crystal	space group	case	method	remark	result
Ag2CdGeTe3Se	Cm, no. 8	F atom occupying a Se lattice site	r²SCAN+rVV10 with HSE06 band edges	-	(+1/−1) transition level above the valence band 0.37 eV; (+1/−1) transition level below the conduction band 0.27 eV
Bi2O3	P-421c	interstitial Li	HSE06	-	(+1/0) donor level above the valence band 2.68 eV; (+1/0) donor level below the conduction band 0.00 eV
tetragonal zircon BiVO4	-	Sn atom occupying a Bi lattice site	r²SCAN with HSE06 band edges	-	(+1/−1) transition level above the valence band 2.30 eV; (+1/−1) transition level below the conduction band 1.44 eV
ScAl3C3	P63/mmc, no. 194	Al interstitial	HSE06	further charges may be stable	(+3/+2) triple donor level above the valence band 0.73 eV; (+3/+2) triple donor level below the conduction band 0.02 eV; (+2/+1) double donor level above the valence band 0.74 eV; (+2/+1) double donor level below the conduction band 0.00 eV; (+1/0) donor level above the valence band 0.74 eV; (+1/0) donor level below the conduction band 0.00 eV